Computed values

| crystal | space group | case | functional | remark | result | experiment |
|---|---|---|---|---|---|---|
| C2BiO3 | C2/m | under biaxial strain of -2.4% in the (100) plane | HSE06+D3 | - | longest Bi bond length in the first coordination shell 2.349 Å; ε⊥ (normal to the (100) plane) 2.023 % | - |
| CsKNaLuF6 | I-4 | - | SevenNet-0+D3(BJ) (machine-learned potential) | - | formation energy per atom -3.41 eV atom⁻¹ | - |
| ordered In0.25Ga0.75P0.5Sb0.5 | R3m | - | SOGGA | - | minimum optical phonon frequency ω_min at the Γ point (imaginary modes negative) 25.88 cm⁻¹ | - |
| Ti6SiAs | Pm-3 | - | PET-MAD-S 1.6 (machine-learned potential) | - | Hill-averaged shear modulus GH 54.39 GPa; modulus of elasticity (Hill average) 140.7 GPa; elastic tensor component C11 202.2 GPa; elastic tensor component C12 69.30 GPa; elastic tensor component C44 47.57 GPa; Voigt-Reuss-Hill Poisson ratio ν_VRH 0.293 | - |
| α-cristobalite SiO2 | P43212 | - | DFT-PBEsol | doubtful | linear thermal expansion coefficient parallel to the c axis at 300 K 40.74 ×10⁻⁶ K⁻¹ | linear thermal expansion coefficient = 52.7 10⁻⁶/K (low cristobalite, along c, 301 to 491 K) |
| SrNiZnAl2 | I4mm | on the lattice of SrPtZnAl2 | DFT-PBEsol | - | minimum optical phonon frequency ω_min at the Γ point (imaginary modes negative) 109.2 cm⁻¹ | - |
| LaInO3 | P2_1/m | - | DFT-r2SCAN | - | Hill-averaged shear modulus GH 42.70 GPa; modulus of elasticity (Hill average) 110.8 GPa; Voigt-Reuss-Hill Poisson ratio ν_VRH 0.298; polycrystalline longitudinal sound velocity 4.910 km s⁻¹; vt (polycrystal) 2.634 km s⁻¹ | - |
| Cd2OSe | Pnma | - | DFT-PBEsol | without LO-TO splitting | highest optical phonon frequency at Γ 477 cm⁻¹ | - |
| CsPbO6I | P312 | P = 5 GPa | DFT (LDA) | - | calculated min. direct gap 1.882 eV | - |
| ordered Mg0.4Cd0.6S | R-3m | - | DFT-r2SCAN | - | cell volume per atom 19.3 Å³/atom | - |
| ordered AlAs0.5Sb0.5 | R3m | uniaxial [0001] strain of +3% | DFT-r2SCAN | - | cell volume per atom 26.6 Å³/atom | - |
| CdMg5S5Se | P3m1 | - | r²SCAN+D3(BJ) | - | orientationally averaged effective hole mass (harmonic average) 0.730 mₑ | - |